{"compound": "cubic BN", "system": "Ni replacing B (Ni_B), charge -1, spin 1, about Cs symmetry, nucleus: B with 4 N at 1.50 to 1.58 Å, 2.64 Å from the atom with the most spin, mean of 2 alike", "method": "HSE06", "quadrupole coupling eQVzz/h of ¹¹B [MHz]": -0.66, "field-gradient asymmetry η": 0.22, "net spin on the atom (in its Voronoi cell) [electrons]": -0.002, "net s spin on the atom (in its PAW sphere) [electrons]": -0.001, "net p spin on the atom (in its PAW sphere) [electrons]": -0.002}
{"compound": "initially bare amorphous InGaZnO₄ surface modified by 7.7 added HF per nm²", "system": "recoil ejection of InF from the surface, InF launched outward along the surface normal with 8.361 eV, all its atoms at one velocity, 3 In-O and 2 In-F surface bonds, In 1.80 Å below the highest atom, 1.16 nm² cell at 0 K, single run, the outgoing fragment being the kicked atoms with any ligands still hanging on, minus any that broke away", "method": "r2SCAN molecular dynamics", "remark": "may be off, as the trajectory didn't conserve energy well; a learned potential made the glass", "magnetic moment within the departing fragment's atomic spheres (at 14.8 fs) [μB]": 0.00, "magnetic moment within the departing fragment's atomic spheres (at 32.8 fs) [μB]": 0.00, "magnetic moment within the departing fragment's atomic spheres (at 53.8 fs) [μB]": 0.00, "magnetic moment within the departing fragment's atomic spheres (at 83.8 fs) [μB]": 0.00, "magnetic moment within the departing fragment's atomic spheres (at 122.8 fs) [μB]": 0.00, "magnetic moment within the departing fragment's atomic spheres (at 181.3 fs) [μB]": 0.00}
{"compound": "Si-H bond scission in Si(OH)₃-H by OH⁻ with N(CH₃)₄⁺ in water", "system": "associative route in 1 M pre-associated etchant with 3 extra explicit solvent waters", "method": "r2SCAN-D4/SMD//B3LYP-D4", "remark": "this method missed its lab check; B3LYP-D4 and ωB97M-V disagree, so the saddle may be misplaced", "Gibbs energy barrier at 25 °C (largest rise from the reactants or any minimum reached first) [kJ/mol]": 54.9, "log10 of the Eyring rate per bond in s⁻¹ (25 °C, 1 mol/L of preassociated etchant)": 3.2}
{"compound": "amorphous Si3N4 with 4.3 F and 4.3 NH per nm²", "system": "etch step (*N)3SiF + FNO(g) → (*N)2SiF2 + *N(NO) (FNO breaking the Si-N back bond), at the Si that starts bonded to F at 1.58, N at 1.73, N at 1.77 and N at 1.80 Å, whose 1.77 Å bond breaks, 1.16 nm² cell", "method": "rev-vdW-DF2//r2SCAN+rVV10", "remark": "not checked against measurements; its edge-sharing tetrahedra may be unusually reactive; one patch of a glass that a learned potential made; one site of one small amorphous model; the surface is metastable, as it has a lower form", "reaction energy (from the separated reactants to the product) [eV]": -0.97}
{"compound": "Rh(001)/P4mm-PbTiO₃(001)/Rh(001) junction in short circuit", "system": "16 cation planes thick, ending in TiO2 below and PbO above, fcc Rh strained to fit the film, abrupt single-domain model, at the top electrode", "method": "PBEsol with a finer k-mesh on r2SCAN+rVV10 geometries", "remark": "the same calculation in r2SCAN+rVV10 missed its lab check; carriers spilled into the film in r2SCAN+rVV10, so barriers and fields reflect a pinned band edge, not the interface; includes any change in the interface's bonding", "change in the electron barrier on polarization switching (pointing away from the electrode minus toward it) [eV]": 0.04}
{"compound": "amorphous InGaZnO₄ capped with amorphous SiO₂ (model no. 2)", "system": "O atom (bonded to 2 Ga at 1.88 to 1.94 Å and 1 Zn at 1.93 Å; 2.9 Å from the defect's centre; 3.5 Å into the amorphous InGaZnO4 from the interface) at an O vacancy with added 2 Cl (charge 0; 1.9 Å into the amorphous InGaZnO4 from the interface) in a stack", "method": "HSE06 ΔSCF", "remark": "atoms' shifts narrowly missed their lab check; one small model of the interface; includes a wider rearrangement of the stack", "core-level O 1s binding-energy shift (relative to the same atom without the defect) [eV]": -0.40}
{"compound": "diamond-cubic Ge", "space_group": "Fd-3m", "system": "Na on Ge's site, charge -3, Na relaxed off the site, like an interstitial beside a vacancy, no free-carrier scattering, 1e20 defects/cm³", "method": "HSE06 (partly with r2SCAN force constants) + T-matrix and Boltzmann transport", "remark": "the same calculation in r2SCAN missed its lab check on dopants that give free carriers; from a small supercell, whose images affect the defect strongly; rough, as an atom is too loosely held to be harmonic", "lattice thermal conductivity at 300 K (with only the defect's mass change) [W/(m K)]": 59.1, "lattice thermal conductivity at 300 K (with only the defect's force-constant change) [W/(m K)]": 25.7}
{"compound": "alpha-quartz SiO₂", "system": "Al–Na complex (Al_Si–Naᵢ), charge +1, spin 1/2, about C1 symmetry, nucleus: O with 2 Si at 1.60 to 1.63 Å, 2.57 Å from the atom with the most spin", "method": "HSE06", "remark": "HSE06, which gave the structure, may spread the hole too far", "net p spin on the atom (in its PAW sphere) [electrons]": 0.055}
{"compound": "CoSi", "space_group": "P2₁3", "system": "freestanding 0.62 nm (110) film, 12 atomic planes, Si termination top and bottom (termination plane 0.58 Å above the next Co/Si plane), top face covered by 3.7 Cl/nm² in an ordered layer", "method": "RPBE on rescaled r2SCAN geometries", "remark": "functionals differ widely on its moments", "density of states at the Fermi level (per atom of the conductor) [states/(eV atom)]": 0.557}
{"compound": "F-terminated amorphous HfO₂ (6.7 F nm⁻²)", "system": "Cl atom (bonded to Al, and to Hf of the surface) of intact adsorbed AlMe2Cl, adsorbate coverage of 0.84 per nm²", "method": "HSE06 ΔSCF on r2SCAN+rVV10 geometries", "remark": "its lab check passed, but had no case like this; one small patch, and a learned potential made the glass; the surface is metastable, as it has a lower form", "core-level Cl 2p3/2 binding energy (from the vacuum level of the adsorbate-free surface, calibrated to one measured line) [eV]": 204.71}
{"compound": "cubic BP", "system": "Cr replacing B (Cr_B), net charge: +1, number of unpaired electrons: 2", "method": "PBEsol (partly with r2SCAN force constants) + T-matrix", "remark": "not checked against measurements; leaves out scattering by the defect's spin or reorientation; from a small supercell, whose images affect the defect strongly", "lowest resonant phonon-scattering frequency (sharp or broad, from the scattering phase shifts) [THz]": 3.7}
{"compound": "reaction Al(CH3CH(CH2)CH3)2(MeCp)* → Al(CH3CH(CH2)CH3)(MeCp)* + CH3CH(CH2)CH3* on Al-terminated D023-ZrAl3(110)", "method": "harmonic transition-state theory on optB88-vdW//rev-vdW-DF2", "remark": "the same calculation in rev-vdW-DF2 missed its lab check on barriers", "log10 of the forward rate constant in s⁻¹ (200 °C)": 11.9, "log10 of the forward rate constant in s⁻¹ (300 °C)": 12.0, "log10 of the forward rate constant in s⁻¹ (400 °C)": 12.2, "log10 of the backward rate constant in s⁻¹ (300 °C, per site at unit coverages)": 6.3, "log10 of the reaction probability per collision from the gas (300 °C)": 0.0}
{"compound": "otherwise hydrogen-covered silicon (110) face", "system": "gain peak (mostly the Si-H stretch of SiH bonded to three Si; the higher in wavenumber of 2 such) in the infrared difference spectrum (after less before, reacting groups only, field normal to the surface, 20 cm-1 line width) of the step GaCl3(g) → GaCl2* + Cl* (at two bonded surface atoms (bare Si and bare Si)), cell covering 1.3 square nanometres", "method": "r2SCAN+rVV10", "remark": "not checked against measurements; the product may have lower forms", "infrared intensity gained (per cell, as that of one line of the same height) [km/mol]": 11}
{"compound": "ZrSiO₄", "space_group": "I4₁/amd", "system": "W interstitial (Wᵢ)", "method": "r²SCAN", "distance from the W atom to its nearest neighbour, O (charge +4) [Å]": 1.78}
{"compound": "wurtzite AlN with Zr on 6.25% of the cation sites and compensating vacancies on 2.08% of the cation sites", "system": "(0001) film at 0% biaxial strain, one quasi-random Al44Zr3N48 cell, lowest unconstrained path found for polarization reversal in 48 formula units", "method": "r2SCAN+rVV10", "remark": "not checked against measurements", "switching barrier [meV per formula unit]": 81.0}
{"compound": "a free-standing (111) film of 5 cation layers cut from cubic (Fm-3m) ZrO2", "system": "with 2 × (O replaced by NH) on each face per 45 Å² cell", "method": "r2SCAN on r2SCAN+rVV10 geometries", "remark": "not checked against measurements; the film left that phase as it relaxed, and what it became depends on the search", "excess energy per surface area (mean of both faces, relative to the crystal and free NH3 and H2O at 0 K) [J/m²]": 1.647, "energy relative to the bulk monoclinic (P21/c) phase and free NH3 and H2O at 0 K [meV per cation]": 627.2}
{"compound": "V_As near the Al₂O₃/As-terminated GaAs(001) interface", "system": "9.4 Å into the GaAs from interface 1, the upper As-terminated (001) face of GaAs against Al2O3, at a site bonded to 4 Ga", "method": "HSE06", "remark": "one site in one model; one charge is only metastable; this method missed its lab check", "transition level above valence band of GaAs (+3/+1) [eV]": -0.08, "transition level below conduction band of GaAs (+3/+1) [eV]": 1.33, "transition level above valence band of amorphous Al2O3 (+3/+1) [eV]": 3.84, "transition level below conduction band of amorphous Al2O3 (+3/+1) [eV]": 1.60, "transition level above valence band of GaAs (+2/+1) [eV]": -0.28, "transition level below conduction band of GaAs (+2/+1) [eV]": 1.53}
{"compound": "rock salt MgO", "system": "Pb replacing Mg (Pb_Mg), charge +1, spin 1/2, about Oh symmetry, nucleus: Mg with 6 O at 2.03 to 2.11 Å, 4.27 Å from the atom with the most spin, mean of 6 alike", "method": "DD-PBE0 on HSE06 geometries", "quadrupole coupling eQVzz/h of ²⁵Mg [MHz]": -3.67, "net spin on the atom (in its Voronoi cell) [electrons]": 0.007}
{"compound": "IrSi", "space_group": "Pnma", "system": "Pd replacing Ir (Pd_Ir)", "method": "r²SCAN", "Bader charge of Pd [e]": -0.56, "magnetic moment of Pd [μB]": 0, "relaxation volume [Å³]": 0.9, "shortest Pd-Si distance [Å]": 2.44, "shortest Pd-Ir distance [Å]": 2.79}
{"compound": "α-Al₂O₃", "system": "C–Hf complex (C_O–Hf_Al), global-minimum configuration found for each charge state", "method": "r²SCAN", "remark": "not checked against measurements", "relaxation volume (charge -1, Fermi level at the valence band top) [Å³]": 17.2, "relaxation volume (charge -1, Fermi level at the conduction band bottom) [Å³]": 9.3, "slope of the formation energy with tensile biaxial strain in the (001) plane (charge -1, Fermi level at the valence band top) [meV/%]": -559, "slope of the formation energy with tensile strain under uniaxial stress along [100] (charge -1, Fermi level at the valence band top, minimum over orientations) [meV/%]": -200, "slope of the formation energy with tensile strain under uniaxial stress along [100] (charge -1, Fermi level at the valence band top, maximum over orientations) [meV/%]": -193}
{"compound": "reaction Ru(chd)(CO)3* → Ru(cyclo[CH2CHCHCHCHCH])(CO)3* + H* on Ru(10-15) precovered with 5.9 O per nm²", "system": "1.69 nm² cell, chd: 1,3-cyclohexadiene", "method": "harmonic transition-state theory on r2SCAN+rVV10//rev-vdW-DF2", "remark": "the same calculation in rev-vdW-DF2 missed its lab check on clean surfaces' barriers; the layer rearranges into a higher form than its reference, and a lower one may exist; the search may have missed a lower arrangement of the layer; may be too fast, as any rise to the separated fragments isn't counted", "log10 of the reaction probability per collision from the gas (300 °C, if the layer doesn't block it)": 0.0}
{"compound": "non-crystalline In–Ga–Zn oxide with [In]:[Ga]:[Zn] = 1:4:1", "system": "Zn atom (bonded to 3 O and 1 H; to 5 O without the defect; 1.67 Å from the defect) at an O vacancy holding one H (charge -1; as H on metal; the missing O was bonded to 1 In, 2 Ga and 1 Zn; nearest metals Ga at 1.7 Å, Zn at 2.1 Å, In at 2.3 Å, Ga at 2.6 Å and Ga at 3.4 Å)", "method": "HSE06 on r2SCAN geometries", "remark": "such values missed their lab check; a learned potential made the glass; metals trap two of the electrons, and in HSE06 such forms are almost never as stable as charge +1; includes a lasting rearrangement of the glass", "quadrupole coupling C_Q of ⁶⁷Zn [MHz]": 26.0}
{"compound": "non-crystalline In–Ga–Zn oxide with [In]:[Ga]:[Zn] = 3:2:1", "system": "In atom (bonded to 5 O; 3.70 Å from the defect) at an O vacancy (charge 0; the missing O was bonded to 1 In, 1 Ga and 1 Zn; nearest metals Zn at 1.6 Å, Ga at 1.6 Å, In at 2.2 Å, Ga at 3.2 Å and Ga at 3.7 Å)", "method": "r²SCAN", "remark": "such values missed their lab check, which had only other elements; a learned potential made the glass", "quadrupole coupling C_Q of ¹¹⁵In [MHz]": -115, "field-gradient asymmetry η": 0.47}
{"compound": "solid Ga(hfac)(Me)2", "system": "hypothetical I41/a molecular crystal with the packing of its In counterpart, primitive cell with Z = 8, disorder represented by an ordered model", "method": "r2SCAN-D4//rev-vdW-DF2", "remark": "the same calculation in rev-vdW-DF2 missed its lab check on differences between like compounds; melting and decomposition are ignored; this method overstates metal-organics' vapor pressures, on average over tenfold", "log10 of the vapor pressure in Pa (-75 °C)": -0.7, "log10 of the vapor pressure in Pa (-25 °C)": 2.8, "log10 of the vapor pressure in Pa (25 °C)": 5.1, "sublimation temperature at a vapor pressure of 1 Torr [K]": 236}